We ran PBEsol on r2SCAN+rVV10 geometries on a free-standing (001) slab of monoclinic (P21/c) Hf₀.₅Zr₀.₅O₂ with 6 cation layers (1 H₂O adsorbed on each side of the slab per 27 Å² cell, alternating Hf and Zr cation planes) (remark: not checked against measurements) and found that its ΔE vs. bulk m-phase (P21/c) and free H₂O at 0 K is 110.6 meV per cation and its parent bulk phase energy with the monoclinic (P21/c) bulk set to zero is 0.1 meV per cation.
When a free-standing (111) slab of monoclinic (P21/c) HfO₂ with 5 cation layers (with 2 adsorbed H₂O per face in a 49 Å² surface unit cell) is calculated with one-shot HSE06 on r2SCAN+rVV10 orbitals and geometries (remark: not checked against measurements), the ΔE vs. bulk m-phase (P21/c) and free H₂O at 0 K is 112.9 meV per cation.
We ran HSE06 on r2SCAN+rVV10 geometries on a free-standing (100) film of 6 cation layers cut from antipolar orthorhombic (Pbca) ZrO2 (indexed on a 10.1 × 5.3 × 5.1 Å cell, with 4 H2O taken up on each face per 27 Å² cell) (remark: not checked against measurements) and found that its ΔE vs. bulk m-phase (P21/c) and free H₂O at 0 K is -124.1 meV per cation and its parent bulk phase energy with the monoclinic (P21/c) bulk set to zero is 55.1 meV per cation.